- dicalcium silicide (#225): HSE calculated smallest direct gap 1.101 eV; vs experiment: Ca2Si (Pnma): band gap = 0.9 eV (298 K, from conductivity slope or optical absorption edge, not stated which)
- ScAgS$_{2}$ (#113): vdW-DF-C09 calculated smallest direct gap 0.698 eV
- HfTeH$_{2}$ (#166): HSE06+D3(BJ) calculated smallest direct gap 0.836 eV, hole effective mass m$_{h}$* harmonically averaged over directions 0.255 m0
- SrAs$_{2}$O$_{6}$ (#12): r²SCAN calculated smallest direct gap 3.333 eV
- AlBP$_{2}$ (#115), at a pressure of 4 GPa: TPSSh calculated smallest direct gap 1.346 eV
- Be$_{2}$Zn$_{2}$TeSe$_{3}$ (#6), (100) biaxial strain, ε = -1%: r²SCAN calculated smallest direct gap 1.937 eV
- InGa$_{4}$P$_{2}$Sb$_{3}$ (#160): HSE12 (remark: doubtful) calculated smallest direct gap 0.273 eV
- Na$_{2}$H$_{6}$GeO$_{6}$ (#148): HSE calculated smallest direct gap 6.230 eV